Calculated properties

Q: What does r2SCAN+rVV10 give for the reaction Si-O + NH3 → Si-NH2 + H-O of one molecule with one Si-O bond in Al$_2$SiO$_5$ (amorphous) (at one 1.57 Å bond picked as typical, with the attacked Si bonded to 4 O, and the leaving O to 1 Si and 1 Al at an angle of 162° to the bond, before the molecule comes) (remark: a learned potential made the glass)?
A: The Bader effective charge of the Si being attacked is 3.22 e and the AIM charge on the departing oxygen atom is -1.64 e.

Q: What does r2SCAN+rVV10 give for Ga-substituted polar orthorhombic Hf$_{0.5}$Zr$_{0.5}$O$_2$ with Ga on 6.25% of cation sites and 1.56% of the O sites vacant to compensate it ((111) film at +2% biaxial strain, one quasi-random Hf15Zr15Ga2O63 cell, uniform polarization reversal through the tetragonal structure) (remark: not checked against measurements; the tetragonal structure is distorted; the reversed state isn't stable)?
A: The energy barrier to the tetragonal phase is 22.0 meV per formula unit.

Q: What does RPBE//rev-vdW-DF2 give for W(cyclo[CCHCHCHCH]) adsorbed on W(110) (remark: the same calculation in rev-vdW-DF2 missed its lab check)?
A: The ΔE$_f$ (vs. W(s), CH$_4$(g), H$_2$(g)) is 6.90 eV.

Task: estimate the DFT-HSE06 result for Cr on Mo's site beside O on S's site in free-standing monolayer 2H-MoS2 (remark: a hybrid suits the metal reservoir poorly; not checked against measurements).
Answer: formation energy when neutral (from bcc Cr, O2 gas, bcc Mo and α-S) 0.82 eV

Q: What does r2SCAN + Boltzmann transport give for NaTl-type LiZn (Fd-3m) (remark: this method missed its lab check)?
A: The phonon-limited electrical resistivity at 295 K is 7.27 μΩ·cm, the phonon-limited electrical resistivity at 373 K is 9.46 μΩ·cm and the phonon-limited electrical resistivity at 673 K is 17.7 μΩ·cm.

Task: estimate the r2SCAN+rVV10 result for the reaction [C5H9O2]* + Hf(NMe2)4 → NMe2* + [C5H9O2]Hf(NMe2)3* (Hf(NMe2)4 = tetrakis(dimethylamido)hafnium) at a full inhibitor layer of pivalic acid (bound by tBuCOOH → C5H9O2* + ½ H2; 3.8 per nm²) on bare Ru(0001) slab (1.57 nm² cell).
Answer: q$_B$(reacting Ru, TS) from Bader charge analysis 0.07 e, q$_B$(reacting O, TS) from Bader charge analysis -1.31 e, q$_B$(reacting Hf, TS) from Bader charge analysis 2.51 e and q$_B$(reacting N, TS) from Bader charge analysis -1.12 e

Task: estimate the rev-vdW-DF2 result for SiH$_3$* on Si-precovered Ir(111), 7.8 Si nm⁻² (1.03 nm² cell).
Answer: shortest adsorbate-surface Si-Si bond length 2.35 Å and intramolecular Si–H bond length of the adsorbed species 1.49 Å

Q: What does HISS give for a N-for-O substitution (NO) in indium gallium zinc oxide (P2/m) (with its cations ordered, on the O site with 2 Ga + 2 Zn neighbours at a mean 1.99 Å, net spin 1 μB at charge +2 and 2 μB at charge +1, in a metastable form at charge +1) (remark: one charge is never the lowest (negative U); this method missed its lab check)?
A: The ε(2+/+) − E$_v$ is 3.82 eV and the E$_c$ − ε(2+/+) is 0.22 eV.